ordered Hf1.5Ti0.5CN (P4mm) by PBE → lattice parameter along the a axis 3.217 Å, lattice parameter c 9.054 Å, D_calc 11.26 g/cm^3, average distance from each atom to its closest neighbor 2.200 Å, minimum interatomic distance 2.103 Å
Cd3SSeTe (P3m1), neutral Se vacancy, 24-atom cell, from the pure elements by PBE (remark: doubtful: it includes the strain energy of another functional's geometry) → E_form 2.2 eV
Sc5AlN6 (P2/m), neutral vacant nitrogen site (site 3 of 4), 24 atoms per supercell by PBEsol → theoretical width of the largest electronic gap close to E_F 0.413 eV, theoretical ε(lowest unoccupied) − ε(highest occupied) 0.000 eV
Na11MgAg4O8 (C2) by PBEsol → lattice parameter along the a axis 8.009 Å, b lattice parameter 10.87 Å, lattice parameter c 8.029 Å
Sc5InN6 (C2/m) by PET-OMAD-S+D3(BJ) (machine-learned potential) → volume 11 Å³/atom
ordered Sn0.5Si0.25Ge0.25O2 (P1) by PBEsol → formation energy -1.8 eV atom⁻¹
Na3VO4 (I-42m), Mo substituting for V, 1 in 4 by r2SCAN → net μ_spin per cell 1 μ_B, maximum atom-resolved spin moment 0.367 μ_B
BiSeCl(001) surface (Pnma), film thickness 15.0 Å by HSE06@PBE → conduction band minimum below the vacuum level 4.0 eV